Relaxed structures from a DFT study of Ga on Si's site near the interface of SiO2 on the polar faces of GaN

They can include metastable forms and reference structures, such as a clean host or a free molecule. Learned potentials proposed many of the starting structures, and made any amorphous part.

A periodic cell (Ga80H6N75O73Si32, net moment 1 μB), relaxed in r2SCAN:
266
Lattice="11.4786 0 0 -0.4415 11.4701 0 0.483 -0.349 25.1699" pbc="T T T"
N 2.298 8.857 0.447
N 8.462 7.211 0.506
N 4.594 11.124 0.609
N 9.382 4.194 0.705
N 3.221 5.744 0.726
N 0.118 6.489 0.728
N 5.411 8.022 0.693
N 6.249 4.894 0.751
N 10.71 9.575 0.833
N 7.723 10.366 0.847
N 1.89 0.475 0.857
N 10.315 1.199 0.91
N 7.197 1.937 0.901
N 1.01 3.481 0.856
N 4.11 2.735 0.973
Ga 4.072 9.359 1.222
Ga 8.015 5.445 1.269
Ga 1.88 7.072 1.275
Ga 10.254 7.746 1.258
Ga 7.201 8.558 1.324
Ga 1.028 10.103 1.326
Ga 6.759 0.124 1.387
Ga 3.721 0.895 1.355
Ga 8.977 2.442 1.439
Ga 2.763 4.007 1.446
Ga 11.122 4.749 1.37
Ga 4.997 6.214 1.377
Ga 0.564 1.716 1.506
Ga 5.881 3.198 1.529
Ga 9.455 10.9 1.498
N 10.253 7.784 3.249
N 4.092 9.327 3.224
N 6.754 0.13 3.348
N 3.681 0.901 3.337
N 11.149 4.732 3.328
N 8.061 5.504 3.26
N 4.987 6.265 3.319
N 1.9 7.056 3.258
N 7.192 8.544 3.279
N 1.024 10.08 3.287
N 0.585 1.688 3.426
N 8.953 2.447 3.392
N 5.87 3.2 3.443
N 2.768 3.988 3.379
N 9.42 10.855 3.422
Ga 0.123 6.531 3.909
Ga 8.508 7.269 3.938
Ga 5.416 8.059 3.924
Ga 2.351 8.825 3.936
Ga 10.745 9.549 3.949
Ga 1.914 0.386 3.97
Ga 10.29 1.18 4.027
Ga 7.193 1.909 4.012
Ga 4.086 2.688 4.008
Ga 1.001 3.483 4.005
Ga 9.377 4.249 3.967
Ga 6.317 5.006 3.984
Ga 3.218 5.781 3.957
Ga 7.637 10.323 3.971
Ga 4.546 11.088 3.962
N 1.9 0.386 5.925
N 7.18 1.921 5.948
N 1.003 3.467 5.937
N 9.378 4.249 5.92
N 6.308 5.007 5.933
N 3.234 5.77 5.906
N 0.137 6.526 5.885
N 8.51 7.28 5.903
N 5.43 8.055 5.899
N 2.356 8.834 5.9
N 10.755 9.562 5.903
N 7.639 10.327 5.926
N 4.55 11.095 5.926
N 10.292 1.17 5.973
N 4.083 2.699 5.96
Ga 8.944 2.456 6.543
Ga 11.154 4.737 6.538
Ga 1.914 7.047 6.516
Ga 10.277 7.794 6.534
Ga 9.42 10.825 6.54
Ga 6.76 0.134 6.568
Ga 3.657 0.896 6.561
Ga 0.601 1.675 6.572
Ga 5.865 3.22 6.562
Ga 2.756 3.999 6.561
Ga 8.059 5.51 6.592
Ga 4.991 6.278 6.578
Ga 7.193 8.55 6.571
Ga 4.119 9.317 6.576
Ga 1.023 10.086 6.581
N 6.772 0.14 8.522
N 3.651 0.901 8.513
N 0.618 1.667 8.53
N 8.929 2.453 8.471
N 5.855 3.228 8.512
N 2.727 4.013 8.505
N 11.153 4.719 8.486
N 4.999 6.275 8.549
N 1.943 7.056 8.453
N 10.276 7.795 8.487
N 7.207 8.553 8.537
N 4.139 9.32 8.55
N 9.443 10.814 8.486
N 8.041 5.501 8.556
N 1.027 10.093 8.563
Ga 10.277 1.172 9.017
Ga 0.171 6.526 9.004
Ga 7.173 1.942 9.143
Ga 4.059 2.726 9.068
Ga 9.383 4.216 9.135
Ga 4.558 11.135 9.136
Ga 1.919 0.398 9.241
Ga 0.986 3.457 9.193
Ga 6.275 4.983 9.245
Ga 3.225 5.771 9.179
Ga 8.526 7.275 9.186
Ga 5.467 8.036 9.214
Ga 2.357 8.812 9.159
Ga 10.748 9.546 9.195
Ga 7.683 10.344 9.159
N 10.243 1.184 10.893
N 3.996 2.759 10.948
N 0.239 6.53 10.881
N 7.136 1.948 11.095
N 9.374 4.2 11.076
N 3.239 5.761 11.119
N 2.404 8.834 11.13
N 7.753 10.366 11.096
N 4.556 11.168 11.106
N 0.912 3.427 11.217
N 8.535 7.244 11.153
N 5.496 8.06 11.237
N 10.783 9.489 11.22
N 1.942 0.405 11.312
N 6.226 4.958 11.271
Ga 11.122 4.837 11.611
Ga 4.168 9.379 11.553
Ga 6.818 0.149 11.735
Ga 0.437 1.569 11.728
Ga 8.933 2.409 11.674
Ga 5.729 3.113 11.736
Ga 10.354 7.608 11.675
Ga 9.538 10.907 11.672
Ga 3.771 1.048 11.762
Ga 2.729 3.981 11.797
Ga 8.036 5.442 11.773
Ga 1.91 7.017 11.76
Ga 7.309 8.605 11.85
Ga 4.932 6.283 11.945
Ga 1.065 10.039 11.908
O 10.69 6.032 13.077
O 11 0.355 13.177
O 4.905 2.019 13.189
H 2.759 3.906 13.32
O 8.917 1.94 13.428
O 6.205 11.085 13.422
O 8.228 5.272 13.561
O 7.609 8.82 13.62
O 1.154 9.577 13.672
O 4.733 6.486 13.784
H 2.15 7.413 14.07
Si 9.822 0.886 14.245
Si 9.652 5.533 14.245
Si 7.145 10.186 14.393
O 3.51 10.383 14.612
O 8.547 11.039 14.677
Si 4.993 2.391 14.809
O 5.976 3.728 14.802
O 2.707 7.811 14.811
O 10.196 4.182 14.916
Si 2.206 9.521 14.872
Si 3.884 6.546 15.133
O 3.498 2.796 15.329
O 2.823 5.334 15.277
O 9.674 6.745 15.31
O 10.535 1.62 15.496
O 5.575 1.239 15.708
O 0.971 3.384 15.742
O 6.243 9.925 15.683
Ga 4.767 10.938 15.912
Si 10.865 3.141 15.952
Si 2.49 3.883 15.953
O 7.299 5.929 15.973
Si 6.723 4.389 16.087
O 1.562 9.617 16.319
Si 8.524 6.936 16.416
O 4.637 6.85 16.542
O 7.859 3.389 16.634
O 8.276 8.516 16.62
O 10.541 9.902 16.834
O 5.555 4.515 17.218
Si 9.055 9.67 17.45
O 10.274 3.334 17.465
O 2.633 4.082 17.523
Si 0.508 9.615 17.532
O 3.99 10.661 17.521
O 8.135 10.985 17.616
Si 5.207 5.971 17.848
O 9.066 6.427 17.852
Si 8.723 3.214 18.005
O 0.555 8.166 18.278
O 0.892 10.8 18.575
O 8.423 1.823 18.742
O 6.545 6.463 18.657
Si 7.936 0.29 18.905
Si 2.716 4.84 18.931
O 4.02 5.816 18.921
Si 4.784 -0.254 18.969
O 6.355 0.156 19.02
Si 8.072 5.968 19.045
O 9.402 9.221 18.977
O 8.256 4.354 19.076
O 1.421 5.779 19.189
O 3.981 1.137 19.302
Si 0.969 7.287 19.586
O 2.877 3.635 19.972
Si 1.164 -0.151 20.112
O 3.984 10.037 20.068
Si 3.127 2.075 20.307
O 2.241 8.002 20.275
Si 9.391 10.127 20.331
O 8.102 11.091 20.265
O 1.645 1.376 20.35
O 8.544 6.627 20.433
O 10.65 11.126 20.506
O 11.178 7.147 20.605
Si 2.833 9.347 20.967
O 1.609 10.401 21.096
Si 9.72 7.377 21.265
O 9.411 8.961 21.443
O 3.97 2.205 21.681
O 5.357 0.041 22.339
O 3.231 8.913 22.49
Si 4.841 1.479 22.811
O 9.637 6.759 22.788
O 5.733 8.96 23.41
O 4.918 4.465 23.515
O 11.056 4.605 23.541
O 1.099 7.656 23.529
O 6.057 2.238 23.584
O 9.786 2.233 23.62
O 8.366 4.419 23.638
O 2.326 5.048 23.567
O 1.126 1.196 23.738
O 6.972 6.562 23.656
O 7.794 -0.245 23.805
O 4.28 6.907 23.809
O 8.324 8.637 23.836
Si 2.276 8.702 23.797
Ga 5.605 10.7 23.78
O 9.919 10.652 23.827
Ga 0.762 5.902 23.936
Si 8.529 7.05 23.931
O 1.636 10.204 23.892
O 3.705 1.034 23.957
Si 9.794 3.772 24.049
Ga 6.606 4.006 23.971
Ga 10.86 0.895 24.103
Si 3.777 5.382 24.098
Si 5.736 7.56 24.091
Si 8.452 10.171 24.244
Si 2.316 0.284 24.266
H 7.648 1.557 25.044
H 1.504 3.078 25.002
H 11.139 9.346 24.986
H 4.672 2.411 25.128

A periodic cell (Ga80H6N75O73Si32, charge +1), relaxed in r2SCAN:
266
Lattice="11.4786 0 0 -0.4415 11.4701 0 0.483 -0.349 25.1699" pbc="T T T"
N 2.312 8.867 0.433
N 8.479 7.22 0.498
N 4.607 11.137 0.602
N 9.396 4.203 0.703
N 6.263 4.905 0.743
N 3.234 5.756 0.722
N 0.132 6.5 0.727
N 5.427 8.032 0.682
N 1.907 0.489 0.845
N 10.726 9.586 0.827
N 7.737 10.375 0.84
N 10.327 1.209 0.904
N 7.21 1.948 0.893
N 1.024 3.493 0.853
N 4.125 2.748 0.967
Ga 10.268 7.757 1.248
Ga 4.086 9.369 1.204
Ga 3.735 0.908 1.345
Ga 8.029 5.455 1.258
Ga 1.894 7.085 1.265
Ga 7.216 8.566 1.309
Ga 1.046 10.115 1.31
Ga 6.773 0.134 1.375
Ga 8.99 2.452 1.431
Ga 2.777 4.019 1.439
Ga 11.135 4.76 1.364
Ga 5.011 6.224 1.366
Ga 0.577 1.726 1.493
Ga 5.895 3.21 1.518
Ga 9.468 10.911 1.488
N 10.267 7.795 3.247
N 4.105 9.338 3.216
N 6.768 0.142 3.341
N 3.693 0.914 3.331
N 11.161 4.744 3.328
N 8.074 5.515 3.256
N 4.999 6.275 3.314
N 1.913 7.068 3.256
N 7.206 8.555 3.271
N 1.038 10.092 3.279
N 0.598 1.7 3.419
N 8.966 2.459 3.388
N 5.883 3.212 3.437
N 2.781 4 3.378
N 9.433 10.867 3.416
Ga 3.231 5.794 3.948
Ga 0.136 6.543 3.9
Ga 8.52 7.28 3.927
Ga 5.43 8.07 3.907
Ga 2.364 8.837 3.924
Ga 10.758 9.562 3.935
Ga 4.56 11.102 3.945
Ga 1.927 0.4 3.955
Ga 10.303 1.192 4.016
Ga 7.206 1.921 4.002
Ga 4.101 2.7 3.997
Ga 1.013 3.494 3.995
Ga 9.389 4.26 3.958
Ga 6.331 5.017 3.972
Ga 7.65 10.334 3.957
N 1.912 0.401 5.917
N 7.191 1.936 5.944
N 1.013 3.479 5.935
N 9.39 4.261 5.919
N 6.321 5.019 5.929
N 3.245 5.784 5.91
N 0.149 6.538 5.89
N 8.521 7.29 5.9
N 5.445 8.066 5.889
N 2.368 8.845 5.901
N 10.765 9.574 5.897
N 7.651 10.339 5.92
N 4.563 11.111 5.916
N 10.304 1.183 5.97
N 4.096 2.711 5.957
Ga 3.669 0.908 6.547
Ga 8.956 2.467 6.534
Ga 2.768 4.007 6.545
Ga 11.164 4.746 6.527
Ga 1.924 7.06 6.509
Ga 10.286 7.808 6.518
Ga 4.139 9.333 6.549
Ga 9.43 10.839 6.528
Ga 6.773 0.147 6.554
Ga 0.611 1.687 6.561
Ga 5.878 3.233 6.553
Ga 8.07 5.521 6.583
Ga 5.008 6.292 6.56
Ga 7.206 8.564 6.558
Ga 1.031 10.103 6.559
N 6.785 0.154 8.514
N 3.659 0.912 8.508
N 0.628 1.682 8.531
N 8.941 2.464 8.469
N 5.865 3.243 8.514
N 2.736 4.019 8.499
N 11.161 4.73 8.49
N 5.016 6.291 8.545
N 1.951 7.071 8.477
N 10.281 7.808 8.481
N 7.216 8.566 8.533
N 4.162 9.34 8.53
N 9.455 10.827 8.481
N 8.05 5.511 8.558
N 1.033 10.113 8.554
Ga 10.287 1.184 9.012
Ga 0.156 6.535 8.979
Ga 7.184 1.954 9.133
Ga 4.072 2.732 9.058
Ga 9.388 4.224 9.132
Ga 3.257 5.763 9.132
Ga 2.387 8.863 9.098
Ga 7.693 10.358 9.146
Ga 4.573 11.152 9.122
Ga 1.928 0.414 9.23
Ga 0.994 3.468 9.187
Ga 6.287 4.997 9.242
Ga 8.531 7.287 9.176
Ga 5.478 8.056 9.206
Ga 10.755 9.558 9.183
N 10.256 1.194 10.893
N 3.996 2.776 10.942
N 0.23 6.545 10.891
N 7.141 1.963 11.09
N 9.38 4.21 11.078
N 3.248 5.776 11.122
N 8.543 7.249 11.146
N 2.437 8.87 11.108
N 7.762 10.378 11.087
N 4.559 11.188 11.09
N 0.921 3.439 11.223
N 5.502 8.079 11.235
N 10.792 9.49 11.212
N 1.949 0.402 11.333
N 6.215 4.983 11.294
Ga 1.947 7.076 11.381
Ga 11.121 4.833 11.632
Ga 4.208 9.415 11.601
Ga 6.827 0.163 11.729
Ga 0.445 1.573 11.721
Ga 8.938 2.414 11.672
Ga 5.733 3.124 11.73
Ga 10.341 7.629 11.696
Ga 9.541 10.913 11.666
Ga 3.78 1.06 11.757
Ga 2.732 3.979 11.801
Ga 8.04 5.453 11.775
Ga 7.322 8.617 11.836
Ga 1.059 10.038 11.911
Ga 4.937 6.327 11.962
O 10.713 6.038 13.091
O 10.975 0.301 13.184
O 4.915 2.015 13.172
H 2.798 3.973 13.322
O 8.898 1.905 13.414
O 6.155 10.993 13.377
O 8.243 5.279 13.558
O 7.629 8.788 13.608
O 1.207 9.3 13.591
O 4.509 6.698 13.758
Si 9.793 0.851 14.244
Si 9.664 5.524 14.255
Si 7.114 10.138 14.378
O 3.477 10.305 14.534
O 8.484 11.028 14.682
Si 4.987 2.362 14.798
O 5.965 3.703 14.827
O 10.205 4.158 14.905
Si 2.162 9.481 14.862
Si 3.848 6.53 15.199
O 3.486 2.762 15.297
O 2.802 5.303 15.291
O 9.677 6.72 15.336
O 2.673 7.834 15.356
O 10.522 1.589 15.48
O 6.187 9.851 15.644
O 5.556 1.181 15.665
O 0.969 3.343 15.737
Si 10.861 3.105 15.944
Ga 4.727 10.886 15.874
Si 2.485 3.835 15.954
O 7.322 5.836 16.003
Si 6.743 4.301 16.129
H 2.144 7.645 16.153
O 1.411 9.813 16.225
Si 8.519 6.875 16.445
O 7.888 3.289 16.627
O 4.701 6.693 16.569
O 8.212 8.445 16.642
O 10.433 9.9 16.809
O 5.611 4.386 17.296
O 10.292 3.285 17.463
O 2.663 4.022 17.52
Si 8.966 9.628 17.455
Si 0.414 9.684 17.491
O 3.933 10.646 17.481
O 8.007 10.911 17.614
Si 5.239 5.844 17.904
O 9.084 6.383 17.875
Si 8.744 3.14 18.01
O 0.603 8.189 18.152
O 0.777 10.834 18.568
O 8.444 1.751 18.747
O 6.565 6.374 18.7
Si 4.705 -0.227 18.926
Si 7.86 0.25 18.906
Si 2.684 4.801 18.923
O 6.271 0.201 18.998
O 4.028 5.723 18.954
O 9.378 9.205 18.973
O 8.285 4.285 19.074
O 1.407 5.796 19.063
Si 8.1 5.897 19.07
O 3.88 1.159 19.225
Si 0.965 7.301 19.495
O 2.738 3.613 19.989
O 3.897 10.088 20.041
Si 1.078 -0.174 20.131
O 2.255 7.978 20.184
Si 3.071 2.059 20.305
Si 9.327 10.108 20.332
O 8 11.018 20.26
O 1.613 1.322 20.423
O 8.574 6.56 20.452
O 11.178 7.184 20.521
O 10.556 11.144 20.514
Si 2.781 9.327 20.925
O 1.487 10.296 21.062
Si 9.738 7.364 21.249
O 9.383 8.936 21.432
O 3.994 2.2 21.625
O 5.35 0.045 22.335
O 3.21 8.883 22.435
Si 4.852 1.496 22.785
O 9.677 6.768 22.783
O 5.729 8.972 23.402
O 6.077 2.252 23.546
O 4.925 4.468 23.515
O 11.076 4.606 23.541
O 1.092 7.674 23.531
O 9.788 2.241 23.621
O 8.384 4.44 23.637
O 2.336 5.067 23.562
O 6.99 6.573 23.64
O 1.131 1.204 23.733
O 7.808 -0.24 23.795
O 4.295 6.916 23.801
O 8.335 8.64 23.832
Si 2.286 8.709 23.772
Ga 5.618 10.714 23.768
O 9.933 10.656 23.82
O 3.708 1.086 23.936
Ga 0.77 5.915 23.933
Si 8.551 7.052 23.918
O 1.688 10.226 23.868
Si 9.809 3.781 24.046
Ga 6.62 4.017 23.954
Ga 10.867 0.902 24.094
Si 3.789 5.394 24.091
Si 5.753 7.57 24.077
Si 8.465 10.176 24.236
Si 2.336 0.307 24.253
H 7.666 1.569 25.036
H 1.518 3.094 24.999
H 11.15 9.354 24.979
H 4.676 2.424 25.12

A periodic cell (Ga80H6N75O73Si32, charge -1), relaxed in r2SCAN:
266
Lattice="11.4786 0 0 -0.4415 11.4701 0 0.483 -0.349 25.1699" pbc="T T T"
N 2.305 8.857 0.433
N 8.469 7.209 0.495
N 4.599 11.123 0.6
N 9.386 4.19 0.694
N 6.255 4.89 0.739
N 3.227 5.743 0.714
N 0.123 6.487 0.714
N 5.418 8.019 0.681
N 1.896 0.474 0.846
N 1.016 3.478 0.845
N 10.715 9.572 0.823
N 7.727 10.363 0.838
N 10.319 1.197 0.9
N 7.202 1.933 0.891
N 4.116 2.732 0.961
Ga 4.077 9.356 1.212
Ga 3.725 0.892 1.349
Ga 8.02 5.443 1.26
Ga 1.885 7.071 1.264
Ga 10.259 7.743 1.25
Ga 7.207 8.554 1.315
Ga 1.035 10.101 1.315
Ga 6.763 0.12 1.381
Ga 8.982 2.439 1.432
Ga 2.769 4.005 1.435
Ga 11.128 4.747 1.359
Ga 5.003 6.211 1.368
Ga 0.569 1.712 1.498
Ga 5.885 3.195 1.52
Ga 9.46 10.897 1.49
N 8.065 5.5 3.249
N 1.904 7.051 3.245
N 10.257 7.78 3.238
N 4.097 9.322 3.212
N 6.757 0.125 3.339
N 3.684 0.895 3.327
N 11.153 4.727 3.315
N 4.992 6.26 3.307
N 7.196 8.54 3.268
N 1.029 10.076 3.275
N 0.59 1.682 3.416
N 8.957 2.442 3.382
N 5.874 3.196 3.432
N 2.772 3.982 3.366
N 9.424 10.85 3.412
Ga 3.222 5.776 3.949
Ga 0.127 6.526 3.903
Ga 8.512 7.265 3.933
Ga 5.419 8.054 3.919
Ga 2.355 8.821 3.929
Ga 10.751 9.544 3.944
Ga 1.918 0.38 3.966
Ga 10.295 1.175 4.023
Ga 7.196 1.904 4.007
Ga 4.09 2.683 4.003
Ga 1.006 3.478 3.998
Ga 9.381 4.244 3.961
Ga 6.321 5.001 3.978
Ga 7.641 10.318 3.967
Ga 4.549 11.083 3.958
N 1.903 0.377 5.917
N 7.181 1.914 5.94
N 4.085 2.69 5.949
N 1.006 3.459 5.926
N 9.381 4.242 5.908
N 6.311 5 5.922
N 3.238 5.762 5.893
N 0.139 6.519 5.871
N 8.512 7.274 5.892
N 5.432 8.05 5.887
N 2.359 8.828 5.888
N 10.76 9.555 5.893
N 7.642 10.321 5.918
N 4.552 11.088 5.917
N 10.296 1.163 5.964
Ga 8.947 2.449 6.539
Ga 11.158 4.729 6.533
Ga 1.917 7.04 6.51
Ga 10.28 7.788 6.53
Ga 9.424 10.817 6.539
Ga 6.761 0.126 6.568
Ga 3.659 0.888 6.562
Ga 0.606 1.668 6.572
Ga 5.866 3.214 6.561
Ga 2.759 3.992 6.56
Ga 8.061 5.504 6.589
Ga 4.994 6.273 6.575
Ga 7.194 8.544 6.569
Ga 4.12 9.309 6.577
Ga 1.028 10.077 6.585
N 1.945 7.045 8.435
N 6.77 0.132 8.516
N 3.653 0.889 8.507
N 0.623 1.656 8.525
N 8.931 2.444 8.461
N 5.853 3.22 8.504
N 2.729 4.001 8.495
N 11.154 4.708 8.473
N 8.042 5.494 8.546
N 5.003 6.271 8.534
N 10.276 7.788 8.474
N 7.205 8.546 8.528
N 4.138 9.31 8.542
N 9.447 10.804 8.478
N 1.033 10.081 8.559
Ga 10.281 1.163 9.016
Ga 0.174 6.517 9.002
Ga 7.173 1.936 9.139
Ga 4.058 2.714 9.074
Ga 9.384 4.21 9.131
Ga 4.555 11.122 9.145
Ga 0.988 3.448 9.195
Ga 6.272 4.978 9.247
Ga 3.228 5.765 9.179
Ga 8.526 7.27 9.185
Ga 5.465 8.029 9.223
Ga 2.358 8.791 9.173
Ga 10.754 9.534 9.202
Ga 7.685 10.336 9.155
Ga 1.924 0.385 9.254
N 10.245 1.173 10.887
N 3.993 2.74 10.95
N 0.242 6.521 10.863
N 7.137 1.944 11.083
N 9.371 4.193 11.065
N 3.245 5.754 11.092
N 8.531 7.242 11.144
N 2.403 8.794 11.125
N 7.755 10.36 11.085
N 4.551 11.151 11.11
N 0.911 3.417 11.21
N 5.496 8.054 11.235
N 10.786 9.477 11.215
N 1.946 0.387 11.309
N 6.225 4.95 11.256
Ga 11.122 4.838 11.6
Ga 4.152 9.358 11.573
Ga 6.818 0.143 11.719
Ga 0.442 1.553 11.726
Ga 8.935 2.402 11.667
Ga 5.727 3.109 11.736
Ga 10.36 7.59 11.674
Ga 9.543 10.894 11.673
Ga 3.774 1.034 11.798
Ga 2.735 3.989 11.792
Ga 8.03 5.439 11.766
Ga 1.914 6.984 11.799
Ga 7.305 8.601 11.851
Ga 1.079 10.009 11.934
Ga 4.921 6.269 11.969
O 10.639 6.036 13.042
O 10.995 0.34 13.169
O 4.914 2.036 13.19
H 2.748 3.936 13.314
H 1.71 6.82 13.297
O 8.937 1.952 13.422
O 6.232 11.147 13.421
O 8.201 5.286 13.555
O 7.615 8.864 13.612
O 1.188 9.529 13.662
O 4.763 6.428 13.784
Si 9.835 0.896 14.245
Si 9.628 5.548 14.233
Si 7.141 10.225 14.396
O 3.419 10.598 14.55
O 8.548 11.067 14.706
Si 4.992 2.428 14.812
O 6.017 3.728 14.801
Si 2.289 9.478 14.845
O 10.175 4.198 14.906
O 3.048 8.042 14.945
Si 3.882 6.678 15.123
O 3.507 2.893 15.29
O 2.806 5.452 15.311
O 9.672 6.766 15.292
O 10.581 1.646 15.467
O 5.55 1.281 15.731
O 0.985 3.462 15.702
O 6.21 9.964 15.662
Si 10.893 3.172 15.925
Si 2.502 3.986 15.921
Ga 4.711 10.974 15.854
O 7.35 5.885 15.998
Si 6.755 4.354 16.103
O 1.547 9.682 16.265
Si 8.541 6.93 16.422
O 4.743 6.783 16.535
O 7.9 3.345 16.627
O 8.26 8.507 16.625
O 10.529 9.903 16.835
O 5.622 4.452 17.267
Si 9.05 9.659 17.448
O 10.317 3.334 17.45
O 2.643 4.08 17.509
Si 0.528 9.636 17.481
O 4.011 10.674 17.505
O 8.123 10.969 17.621
Si 5.251 5.932 17.837
O 9.109 6.438 17.857
Si 8.77 3.197 17.994
O 0.575 8.193 18.259
O 0.892 10.815 18.552
O 8.479 1.81 18.749
O 6.584 6.43 18.672
Si 4.795 -0.234 18.944
Si 7.945 0.291 18.907
Si 2.737 4.846 18.908
O 4.06 5.791 18.92
O 6.362 0.195 19.034
Si 8.112 5.953 19.039
O 9.393 9.205 18.977
O 8.316 4.341 19.065
O 1.448 5.798 19.166
O 3.979 1.151 19.282
Si 0.995 7.306 19.553
O 2.864 3.643 19.964
Si 1.167 -0.151 20.085
O 3.996 10.063 20.058
O 1.646 1.375 20.344
Si 3.123 2.083 20.286
O 2.268 8.011 20.256
Si 9.396 10.12 20.322
O 8.103 11.08 20.269
O 8.584 6.604 20.437
O 10.654 11.122 20.493
O 11.212 7.162 20.594
Si 2.845 9.361 20.943
O 1.61 10.402 21.077
Si 9.753 7.377 21.252
O 9.428 8.957 21.441
O 3.971 2.205 21.665
O 5.362 0.041 22.332
O 3.238 8.925 22.475
Si 4.843 1.48 22.793
O 9.665 6.765 22.786
O 5.742 8.961 23.404
O 4.924 4.465 23.505
O 11.066 4.597 23.534
O 1.108 7.657 23.517
O 6.06 2.238 23.569
O 9.788 2.229 23.611
O 8.373 4.416 23.626
O 2.332 5.051 23.558
O 6.985 6.563 23.643
O 1.129 1.2 23.732
O 7.799 -0.245 23.798
O 4.29 6.907 23.796
O 8.33 8.637 23.827
Si 2.283 8.707 23.777
Ga 5.61 10.702 23.771
O 9.925 10.651 23.82
O 3.708 1.036 23.943
Ga 0.765 5.904 23.921
Si 8.544 7.05 23.917
O 1.637 10.206 23.881
Si 9.8 3.769 24.039
Ga 6.612 4.003 23.958
Ga 10.865 0.893 24.094
Si 3.784 5.384 24.086
Si 5.747 7.559 24.079
Si 8.457 10.171 24.235
Si 2.321 0.285 24.254
H 7.654 1.552 25.035
H 1.509 3.073 24.991
H 11.144 9.343 24.976
H 4.677 2.405 25.116
